Experiment gives bulk SiC (3C, F-43m) a smallest direct gap of 5.8 eV (X5v-X1c critical point transition, assigned with band calculation, reflectivity). the 3C-SiC (110) surface (space group F4̄3m) (4.6 Å film, hydrogen-capped) was studied in PBE+D3(BJ), where its calculated E_g (direct) equals 2.866 eV.